Calculated properties

DFT-PBE gives Ca2FeTaO6 [P4/mmm] a volume per atom of 12.3 A^3/atom.

LDA (VWN) predicts that Fe2CoCu [P2/m] (+3.6% biaxial strain in the (001) plane, other dimensions held) has a density of states within about 0.2 eV of the Fermi energy of 1.034 states/eV per atom, a mean magnitude of the group velocity on the Fermi surface of 2.619 10⁵ m/s, a spin polarization near E<sub>F</sub> of -61.83 % and a largest local magnetic moment (spin contribution) of 2.611 μB.

hybrid DFT (HSE06) gives Ge<sub>2</sub>Si<sub>5</sub> [No. 8] (at 2 gigapascals) a calculated minimum direct energy gap of 1.258 eV.

DFT-PBE gives Ge<sub>5</sub>SnN<sub>8</sub> [No. 6] (-0.5% (100) biaxial strain) a longest Sn bond length in the first coordination shell of 2.043 Å and a relative change in the (100) interplanar spacing of 0.396 %.